- freestanding (101)-oriented monoclinic Hf0.5Zr0.5O2 (P21/c) thin film with a thickness of 8 cation layers, alternating Hf and Zr planes, bare surfaces: r2SCAN+rVV10 (remark: not checked against measurements) effective coordination number in cation layer 1 (counted from the surface, mean of both faces) 4.8, effective coordination number in cation layer 2 (counted from the surface, mean of both faces) 5.85, effective coordination number in cation layer 3 (counted from the surface, mean of both faces) 6.7, effective coordination number in cation layer 4 (counted from the surface, mean of both faces) 6.6
- a free-standing (110) film of 8 cation layers cut from polar orthorhombic (Pca21) HfO2, polar axis c, with 1 H2O taken up on each face per 36 Å² cell: r2SCAN+rVV10 (remark: not checked against measurements) effective coordination number in cation layer 1 (counted from the surface, mean of both faces) 5.9, effective coordination number in cation layer 2 (counted from the surface, mean of both faces) 6.6, effective coordination number in cation layer 3 (counted from the surface, mean of both faces) 6.8, effective coordination number in cation layer 4 (counted from the surface, mean of both faces) 6.8
- isolated slab of 4 cation layers cleaved from bulk Fm-3m fluorite CeO2 parallel to (111), pristine surface: r2SCAN+rVV10 (remark: not checked against measurements) effective coordination number in cation layer 1 (counted from the surface, mean of both faces) 7.0, effective coordination number in cation layer 2 (counted from the surface, mean of both faces) 8.0
- free-standing ZrO2 slab (parent phase: polar orthorhombic Pca21, orientation: (101), cation layers: 8), polar c axis, 1×2 supercell, 3 F⁻ adsorbed on the positive surface and as many O replaced by F on the negative surface per 74 Å² cell: r2SCAN+rVV10 (remark: not checked against measurements) effective coordination number in cation layer 1 (counted from the polarization's positive face) 5.2, effective coordination number in cation layer 2 (counted from the polarization's positive face) 6.8, effective coordination number in cation layer 3 (counted from the polarization's positive face) 6.7, effective coordination number in cation layer 4 (counted from the polarization's positive face) 6.7, effective coordination number in cation layer 5 (counted from the polarization's positive face) 6.7, effective coordination number in cation layer 6 (counted from the polarization's positive face) 6.7
- unsupported MgO(100) film (NaCl structure, Fm-3m, 8 cation layers), pristine surface: r2SCAN+rVV10 (remark: not checked against measurements) effective coordination number in cation layer 1 (counted from the surface, mean of both faces) 5.0, effective coordination number in cation layer 2 (counted from the surface, mean of both faces) 6.0, effective coordination number in cation layer 3 (counted from the surface, mean of both faces) 6.0, effective coordination number in cation layer 4 (counted from the surface, mean of both faces) 6.0
- a free-standing (0001) film of 7 cation layers cut from wurtzite (P63mc) AlN, bare: r2SCAN+rVV10 (remark: not checked against measurements; it may have no barrier to the lower form; only metastable) effective coordination number in cation layer 1 (counted from the polarization's positive face) 3.0, effective coordination number in cation layer 2 (counted from the polarization's positive face) 3.9, effective coordination number in cation layer 3 (counted from the polarization's positive face) 3.9, effective coordination number in cation layer 4 (counted from the polarization's positive face) 3.9, effective coordination number in cation layer 5 (counted from the polarization's positive face) 3.9, effective coordination number in cation layer 6 (counted from the polarization's positive face) 3.9
- free-standing (01-11) film of 6 cation layers cut from hexagonal (P-3m1) La2O3, indices referred to a 3.9 × 3.9 × 6.1 Å cell, in-plane lattice parameters optimized, as-cut areas used, clean surfaces: r2SCAN+rVV10 (remark: not checked against measurements) effective coordination number in cation layer 1 (counted from the surface, mean of both faces) 5.1, effective coordination number in cation layer 2 (counted from the surface, mean of both faces) 6.0, effective coordination number in cation layer 3 (counted from the surface, mean of both faces) 5.9
- unsupported w-ZnO(10-10) film (P6_3mc, 6 cation layers), relaxed in-plane lattice parameters, as-cut surface areas, clean surfaces: r2SCAN+rVV10 (remark: not checked against measurements) effective coordination number in cation layer 1 (counted from the surface, mean of both faces) 3.4, effective coordination number in cation layer 2 (counted from the surface, mean of both faces) 4.0, effective coordination number in cation layer 3 (counted from the surface, mean of both faces) 4.0